hybrid DFT (HSE06) gives a defect pair of a Ga vacancy and substitutional As on the N site in GaN (gallium nitride) (charge -2, spin 1/2, about Cs symmetry, nucleus: Ga with 4 N at 1.87 to 1.98 Å, 3.09 Å from the atom with the most spin, mean of 3 alike) (remark: the isotropic part lacks core polarization) a smallest-magnitude principal value of the ⁶⁹Ga hyperfine tensor of -17.8 MHz, a ⁶⁹Ga A-tensor eigenvalue of intermediate magnitude of -18.8 MHz and a ⁶⁹Ga principal hyperfine coupling constant (largest in magnitude) of -19.2 MHz.